DFT results

crystal	symmetry	case	theory	remark	result
W	Im$\bar{3}$m, no. 229	copper-vacancy complex (Cu$_{W}$–Va$_{W}$), in the lowest form on its migration path	DFT (r2SCAN)	the same calculation in PBEsol missed its lab check	defect relaxation volume -8.6 Å³
Mo(CO)(NO)(ads) on Mo(111)	-	-	rev-vdW-DF2	some starts fell apart, so it may be short-lived	q$_{Bader}$(ads) -1.61 e; ΔΦ (after minus before adsorption) at one adsorbate per 1.2 nm² 0.46 eV; ω$_{max}$ of the adsorbate (harmonic) 1302 1/cm
SiC	F$\bar{4}$3m, no. 216	(110) antiphase boundary, after sliding sideways from the ideal structure	HSE06 on r2SCAN geometries	not checked against measurements	planar fault energy 2180 mJ/m²
isolated neutral Ni–Ag diatomic system	-	lowest electronic state found	scalar-relativistic r2SCAN	-	energy gap between the two lowest electronic configurations found at 0.4 Å 0.21 eV; energy gap between the two lowest electronic configurations found at 0.45 Å 0.01 eV; energy gap between the two lowest electronic configurations found at 1 Å 0.60 eV; energy gap between the two lowest electronic configurations found at 1.1 Å 0.47 eV; energy gap between the two lowest electronic configurations found at 1.2 Å 0.74 eV; energy gap between the two lowest electronic configurations found at 1.3 Å 0.89 eV
bare α-quartz SiO2(0001), closed by siloxane bridges	-	reaction Hf(NEtMe)4 → Hf(NEtMe)3* + NEtMe* (dissociative adsorption), 1.44 nm² cell	RPBE//r2SCAN+rVV10	not checked against measurements	adsorption energy prior to reaction, negative for binding 0.55 eV; energy change from the separated reactants to the product, at the best site located 4.24 eV
the aqueous conversion of [Ru(C2H3O2)(H2O)5]⁺ (octahedral, singlet, ligand bound by 1 carboxyl O) to [Ru(C2H3O2)(H2O)4]⁺ (octahedral, singlet, ligand bound by 2 carboxyl O)	-	balanced by liquid water; ligand, in any protonation state: acetate	r2SCAN-D4/SMD//B3LYP-D4 with no outer waters	not checked against measurements	ΔG° at 25 °C 10.7 kJ mol⁻¹
dissociation step *Co(PF$_3$)$_2$ → *Co(PF$_3$) + *PF$_3$ on the (0001) facet of Co	-	-	optB88-vdW//rev-vdW-DF2	the same calculation in rev-vdW-DF2 missed its lab check; a bond is so stretched that an adsorbate may be little more than its pieces; a ligand is bound by another atom than usual; the saddle is mainly another motion than the bond's breaking; further bonds break past the saddle	reaction barrier measured from the adsorbed reactant 0.22 eV
c-BN	-	boron-site titanium (Ti$_{B}$), charge +1, no free-carrier scattering, 1e20 defects/cm³	PBEsol (partly with r2SCAN force constants) + T-matrix and Boltzmann transport	the same calculation in r2SCAN missed its lab check on dopants that give free carriers; the defect's scattering is probably a little low; from a small supercell, whose images affect the defect strongly	average inverse phonon lifetime due to defects at 3 THz 1.2 ns⁻¹; average inverse phonon lifetime due to defects at 4 THz 6.4 ns⁻¹; average inverse phonon lifetime due to defects at 6 THz 450 ns⁻¹; average inverse phonon lifetime due to defects at 8 THz 180 ns⁻¹; average inverse phonon lifetime due to defects at 12 THz 110 ns⁻¹; average inverse phonon lifetime due to defects at 16 THz 120 ns⁻¹
a-HfO$_2$ (6.7 OH/nm²)	-	reaction C5H13O2Si* + H2O → C5H14O3Si + H* at a full inhibitor layer of trimethoxy(propyl)silane (bound by Si(nPr)(OMe)3 + H* → SiC5H13O2* + CH4O; 2.5 per nm²), 1.19 nm² cell, gas at 10 Pa	transition-state theory on rev-vdW-DF2//r2SCAN+rVV10	r2SCAN+rVV10 missed its lab check on layers' densities and losses; a higher saddle may lie on the way; one patch of a glass that a learned potential made; with estimated vibrations	log10(k/s⁻¹) from the adsorbed state at 250 °C -0.7
a free-standing (010) film of 7 cation layers cut from monoclinic (P21/c) Hf0.5Zr0.5O2	-	Hf and Zr in alternate planes, bare	r2SCAN+rVV10	not checked against measurements	effective co-ordination number of cation layer 1, counting inwards from each face and averaging the two 5.25; effective co-ordination number of cation layer 2, counting inwards from each face and averaging the two 6.5; effective co-ordination number of cation layer 3, counting inwards from each face and averaging the two 6.6; effective co-ordination number of cation layer 4, counting inwards from each face and averaging the two 6.8
Si$_2$H$_6$* + F* → SiH$_3$SiH$_2$* + HF* on Ir(111) (11.6 F/nm² precoverage)	-	1.03 nm² cell	harmonic transition-state theory on optB88-vdW//rev-vdW-DF2	the same calculation in rev-vdW-DF2 missed its lab check on clean surfaces' barriers; a pose with a barely broken bond is lower; an adsorbate has partly split; an adsorbed state may be short-lived; it may split as it lands; only an estimate, as no saddle converged; may be too fast, as any rise to the separated fragments isn't counted	lg(k$_f$/s⁻¹) at 200 °C, site-normalised, unit coverages 8.4; lg(k$_f$/s⁻¹) at 300 °C, site-normalised, unit coverages 9.2; lg(k$_f$/s⁻¹) at 400 °C, site-normalised, unit coverages 9.7
a single O adatom on bare α-Al2O3(0001)	-	-	transition-state theory on HSE06//r2SCAN+rVV10 with r2SCAN+rVV10's prefactor	the same calculation in r2SCAN+rVV10 missed its lab check on barriers	k$_{hop}$ per path along the easiest direction (T = 25 °C) 4.7e-12 s⁻¹; k$_{hop}$ per path along the easiest direction (T = 100 °C) 3.7e-07 s⁻¹; k$_{hop}$ per path along the easiest direction (T = 250 °C) 0.15 s⁻¹; k$_{hop}$ per path along the easiest direction (T = 400 °C) 190 s⁻¹
wz-Al$_{0.75}$Sc$_{0.25}$N with Hf and compensating vacancies on 6.25% and 2.08% of the cation lattice sites, respectively	-	(0001) film at -3% biaxial strain, one quasi-random Al32Sc12Hf3N48 cell	DFT-PBEsol	not checked against measurements	v$_L$ along c at constant D 8.27 km s⁻¹
HBr adsorbed at the bare (0001) face of β-Si$_3$N$_4$	-	coverage 0.67 per nm², intact	RPBE-D3//r2SCAN+rVV10	not checked against measurements; the surface is metastable, as it has a lower form; at best metastable, as a reacted form is lower in r2SCAN+rVV10	adsorption energy, negative when adsorption is favourable -0.72 eV
Mg$_3$Co$_2$Ga$_7$	C2/c, no. 15	r2SCAN structure, axes a < c < b	r2SCAN+SOC + Boltzmann transport with a constant mean free path	not checked against measurements	three-axis average of the transverse orbital MR at a field-mean free path product of 100 T nm 5.0 %; three-axis average of the transverse orbital MR at a field-mean free path product of 1000 T nm 100 %; longitudinal orbital magnetoresistance Δρ/ρ at Bℓ = 100 T nm, averaged over three axes 2.6 %; longitudinal orbital magnetoresistance Δρ/ρ at Bℓ = 1000 T nm, averaged over three axes 42 %
gas-phase reaction Ti(NMe2)4(thf) → Ti(NMe2)4 + THF	-	thf: tetrahydrofuran	r2SCAN-D4//PBE0-D3(BJ)	not checked against measurements; a ligand is only loosely held	bond-breaking enthalpy at 298 K 18.9 kJ mol⁻¹
W(CO)$_6$ on an a-InGaZnO$_4$ surface with an OH density of 6.9 nm⁻²	-	coverage 0.86 per nm², intact	rev-vdW-DF2//r2SCAN+rVV10	not checked against measurements; one small patch, and a learned potential made the glass; the surface is metastable, as it has a lower form	adsorption energy, negative when adsorption is favourable -0.58 eV
the reaction Mo((CH3)3CN)2(N(CH3)2)2(NH2)* → Mo((CH3)3CN)2(N(CH3)2)(NH2)* + N(CH3)2* on Mo/N-terminated β-Mo2N(001)	-	-	rev-vdW-DF2	this method puts whole depositions too far uphill	energy of reaction with all species adsorbed separately -1.88 eV
rutile SnO2	P42/mnm	interstitial O, charge 0, C2 symmetry, local vibrational mode: the only one, mainly a stretch of O-O	DFT (r2SCAN)	its lab check passed, but had no case like this	isotopic shift in harmonic frequency when the defect's ¹⁶O is replaced by ¹⁸O -25.5 1/cm; harmonic mode shift Δν upon ¹⁸O labeling of one ¹⁶O site 1.49 Å away from the defect O -25.5 1/cm
monoclinic ZrO2	P21/c	C on O's site next to Si on Zr's site, charge -2, on the O site with 4 Zr at 2.15 to 2.27 Å, atom: Si with 3 O at 1.67 to 1.71 Å and 1 C at 1.81 Å, part of the defect	DFT (r2SCAN)	-	ground-state q$_{Bader}$(Si) 2.99 e
Cl-atom loss on electron ionization of gaseous IrOCl$_3$ (products: IrOCl$_2$⁺ + Cl + 2 e⁻)	-	-	B2GP-PLYP-D3(BJ)//ωB97X-D3(BJ)	not checked against measurements	thermodynamic threshold (T = 0 K) 11.60 eV
reaction RuH* + H* → Ru* + H2* on Ru/Si-terminated CsCl-type RuSi(110)	-	-	harmonic transition-state theory on optB88-vdW//rev-vdW-DF2	the same calculation in rev-vdW-DF2 missed its lab check on barriers; a lower path, on which other bonds change too, may exist	lg(k$_f$/s⁻¹) at 200 °C, site-normalised, unit coverages -2.2; lg(k$_f$/s⁻¹) at 300 °C, site-normalised, unit coverages 0.3; lg(k$_f$/s⁻¹) at 400 °C, site-normalised, unit coverages 2.1; log10 of the backward rate constant in site⁻¹ s⁻¹ at 300 °C and unit coverages 3.8
isolated neutral Cl–Ca diatomic system	-	lowest electronic state found, relative to the separate atoms	scalar-relativistic MP2	not checked against measurements	interaction energy ΔE$_{int}$ at 1.1 Å 56.96 eV; interaction energy ΔE$_{int}$ at 1.2 Å 39.38 eV; interaction energy ΔE$_{int}$ at 1.3 Å 27.67 eV; interaction energy ΔE$_{int}$ at 1.4 Å 18.53 eV; interaction energy ΔE$_{int}$ at 1.5 Å 11.63 eV; interaction energy ΔE$_{int}$ at 1.6 Å 6.671 eV
SiHCl2 adsorbed on Si-terminated C54-TiSi2(111) precovered with 8.8 Br per nm²	-	1.36 nm² cell	rev-vdW-DF2	this method missed its lab check on clean surfaces; the surface itself rearranges; the layer rearranges into a higher form than its reference, and a lower one may exist; an adsorbed state may be short-lived; the layer has a lower arrangement that the search missed; the search may have missed a lower arrangement of the layer; may include a further rebuilding of the surface; the layer is metastable	reaction energy to form it from the gases HCl, SiH$_4$ and H$_2$ -1.16 eV; change in adsorption energy relative to the clean surface (positive = weaker binding) 1.14 eV
hexagonal close-packed Ti	-	substitutional hafnium impurity (Hf$_{Ti}$)	DFT-PBEsol	this method missed its lab check	change in defect formation energy at -1.5% volumetric strain under hydrostatic deformation 58 meV; change in defect formation energy at +1.5% volumetric strain under hydrostatic deformation -56 meV; strain-induced change in formation energy, (001) biaxial strain of -2% 96 meV; strain-induced change in formation energy, (001) biaxial strain of +2% -92 meV; formation energy relative to the unstrained crystal at -1% strain under [100] uniaxial stress 13 meV; formation energy relative to the unstrained crystal at +1% strain under [100] uniaxial stress -14 meV
amorphous In-Ga-O with In:Ga = 1:2	-	O atom (bonded to 1 In and 2 Ga at 1.90 to 2.06 Å), defect-free, quenched sample 1	LAK on r2SCAN geometries	such values missed their lab check; a learned potential made the glass	C_Q(¹⁷O) 4.97 MHz
disordered RuO2 layer on Ru(0001), with 3.8 OH per nm² (a model of ruthenium's native oxide)	-	reaction O-H* + MoF6 → O-MoF5* + HF, 1.57 nm² cell	r2SCAN+rVV10	one patch of a glass that a learned potential made; the reference surface relaxed to a lower form	bond distance of the new Mo-O bond in the final state 1.87 angstrom
anatase TiO$_2$ co-doped with 1 Al on Ti and 1 F on O sites per 8 formula units	-	lowest arrangement found, stress-free, space group Cm	r2SCAN+rVV10	not checked against measurements	O contribution to the valence band maximum 0.98; fraction of Ti character at the bottom of the conduction band 0.98
the reaction CH2CHC* → CHCHC* + H* on Si-terminated tetragonal MoSi2(112)	-	-	harmonic transition-state theory on optB88-vdW//rev-vdW-DF2	the same calculation in rev-vdW-DF2 missed its lab check on barriers	decadic logarithm of the forward rate coefficient in s⁻¹ at 200 °C -1.4; decadic logarithm of the forward rate coefficient in s⁻¹ at 300 °C 1.2; decadic logarithm of the forward rate coefficient in s⁻¹ at 400 °C 3.0; log10 of the backward rate constant in site⁻¹ s⁻¹ at 300 °C and unit coverages 0.5
Be-doped rock-salt MgO (1 Be replacing Mg in 16 formula units)	-	(001) film at -1% biaxial strain, space group Cm	r2SCAN+rVV10	not checked against measurements	O contribution to the valence band maximum 0.98; fraction of O character at the bottom of the conduction band 0.50; fraction of Mg character at the bottom of the conduction band 0.43; fraction of Be character at the bottom of the conduction band 0.07
SiMe3(NHSiMe3) adsorbed on Si(111), with one CH3 on each top Si atom	-	coverage 0.87 per nm², intact	HSE06-D3//r2SCAN+rVV10	not checked against measurements	adsorption energy, negative when adsorption is favourable -0.48 eV
a-In-Zn-O (In:Zn = 1:1) containing an H_i defect	-	162-atom sample no. 1	HISS + transition-state theory with r2SCAN prefactors	a learned potential made the glass; the activation energy is too high, to judge by measurements	E$_a$(D) of the defect (q = +1, 100–400 °C) 1.20 eV; log10 of the diffusion pre-exponential factor D$_0$ in cm²/s, charge state +1, 100 to 400 °C -1.1